cristobalite-like GeSe<sub>2</sub> [I-42d, No. 122], substitutional palladium impurity at the germanium site by HSE => zero phonon line (hole capture at charge -2) 1.58 eV, relaxation energy (hole capture at charge -2) 0.33 eV, mean phonon energy (hole capture at charge -2) 18 meV, lower bound on the Huang Rhys factor (hole capture at charge -2) 18.2, classical barrier to nonradiative capture (hole capture at charge -2) 1.18 eV, emission peak if radiative (hole capture at charge -2) 1.25 eV
YAG (Y3Al5O12) [Ia-3d], Ba on Al's site, on the 24d site with 4 O neighbours at a mean 1.77 Å by r2SCAN with HSE06 band edges + a polaron self-interaction correction (remark: a lower state may be missing; a charge may not be stable; this method missed its lab check on levels) => zero phonon line (electron capture at charge 0) 4.06 eV, relaxation energy (electron capture at charge 0) 1.43 eV, mean phonon energy (electron capture at charge 0) 68 meV, lower bound on the Huang Rhys factor (electron capture at charge 0) 20.9, classical barrier to nonradiative capture (electron capture at charge 0) 1.21 eV, emission width at 300 K (electron capture at charge 0) 0.79 eV
Zn<sub>4</sub>SeS<sub>3</sub> [P-43m, No. 215], chromium interstitial, ordered alloy by HSE (remark: a lower state may be missing; this method missed its lab check on levels) => zero phonon line (electron capture at charge +2) 1.94 eV, relaxation energy (electron capture at charge +2) 0.58 eV, emission peak if radiative (electron capture at charge +2) 1.36 eV, emission width at 300 K (electron capture at charge +2) 0.42 eV
GaAl<sub>7</sub>N<sub>8</sub> [Cm, No. 8], substitutional manganese impurity at the aluminum site, alloy with ordered site occupancy, 4b crystallographic site with 4 adjacent nitrogen atoms, 1.89 Å away on average by HSE (remark: this method missed its lab check on levels) => zero phonon line (electron capture at charge 0) 2.97 eV, relaxation energy (electron capture at charge 0) 0.84 eV, mean phonon energy (electron capture at charge 0) 86 meV, lower bound on the Huang Rhys factor (electron capture at charge 0) 9.8, classical barrier to nonradiative capture (electron capture at charge 0) 1.35 eV, emission peak if radiative (electron capture at charge 0) 2.13 eV